formula, symmetry, system, theory, remark, result
As7 B1 Ga5 In1, R3m, -, r2SCAN, -, a 3.970 Å; c lattice constant 68.53 Å
Be2 N2 Sr1, I4/mcm, -, r2SCAN+rVV10, -, formation energy per atom -1.27 eV atom⁻¹
Ca2 Mn1 O4(010), Pbam, 4.6 Å thick, MACE-MPA-0 (machine-learned potential), -, specific surface energy 1.53 J/m²
In5 Sc3, Cmmm, "Vac_In^{0} defect (site 1 of 3), cell size N_atoms = 32", r2SCAN, -, density of states N(E) averaged over approximately EF ± 0.4 eV 0.600 states/eV per atom
Nb5Mo, Cmmm, "(010) surface, 13.7 Å film", LDA (VWN), doubtful: it includes the strain energy of another functional's geometry, specific surface energy 2.50 J/m²
stannite-type Cu2HgSiTe4(100), -, 9.1 Å thick, SevenNet-0 (machine-learned potential), -, specific surface energy 0.34 J/m²
Nb1 Ni2 Rh1(100), Pmmn, 8.5 Å thick, r2SCAN, -, mean nearest-neighbor separation 2.547 Å; extent of the slab's atomic coordinates along the surface normal 6.402 Å; shortest interatomic distance d_min 2.531 Å
Ga2AlAsSb2, Pm, "Sn substituting for Ga (site 3 of 4), 1 in 8", r2SCAN, doubtful, substitution energy E_sub 1.11 eV
Ti4Ir3, P-1, -, PBEsol, -, formation energy per atom -0.79 eV atom⁻¹
Fe1 Ru2 V5, I4/mmm, -, PBEsol, -, elastic stiffness c33 453.9 GPa; elastic stiffness c44 82.65 GPa; ν_VRH 0.318; longitudinal wave speed cL in a polycrystal 6.837 km s⁻¹; polycrystalline shear wave velocity 3.534 km s⁻¹; Debye temperature (elastic) 507.4 K
Ga2 Y3 Zn1(110), P4/mmm, 9.9 Å thick, HSE06, -, E_vac − EF 3.64 eV
hexagonal ZnIn2S4, P63mc, "nanosheet, number of layers: 1", LDA, -, cleavage energy 0.46 J/m²
SrLa4Te5, I4/mmm, "(100) surface, 9.1 Å film", r2SCAN, -, mean nearest-neighbor separation 3.189 Å; extent of the slab's atomic coordinates along the surface normal 7.194 Å; shortest interatomic distance d_min 3.100 Å
gray tin (Sn), -, "Al_Sn defect, dopant: Al, 3.12%", r2SCAN, -, a 6.541 Å; average bond length at the dopant site (4 nearest neighbors) 2.696 Å; ΔV_atom/V_atom -1.144 %
Ir1 Rh1 Y2, Fm-3m, "Ag_Ir defect, 1 out of 8", HSE06, -, density of states N(E) averaged over approximately EF ± 0.4 eV 0.361 states/eV per atom
Bi2 Ge1 S4, R-3m, "nanosheet, number of layers: 1", HSE06, -, electron affinity χ 5.07 eV
ScAlTa2O8, P2/m, -, HSE06, -, computed maximum gap around the Fermi energy 3.451 eV; computed energy gap between occupied and unoccupied states 3.451 eV
Pt4 Si4 Ti3, C2/m, "As_Si defect (next to 6 Pt and 3 Ti), 1 out of 12", HSE06, -, substitution energy E_sub 1.47 eV
S1 Se3 Sn1 Ti1, Cm, "nanosheet, number of layers: 1", LDA, -, computed electronic band gap 0.00 eV
Au1 Cl2 K1(100), C2/m, 8.1 Å thick, WC, -, ionisation energy 6.42 eV
Ag1 Au2 In2, Pmmn, "In_i^{0} defect, pure-element reservoirs, 30-atom supercell", vdW-DF-cx, doubtful: it includes the strain energy of another functional's geometry, defect formation energy 0.32 eV
O9 Sr3 Ta2 Ti1, P-3m1, "Vac_O^{0} defect (next to 1 Ta and 1 Ti), cell size N_atoms = 30", HSEsol, -, density of states N(E) averaged over approximately EF ± 0.4 eV 0.264 states/eV per atom
Cd3 Mg1 S6 Zn2, P31m, -, EV93, -, average electron effective mass 0.23 m₀
ordered YAs0.5Sb0.5, P63/mmc, -, r2SCAN, -, formation energy per atom -1.58 eV atom⁻¹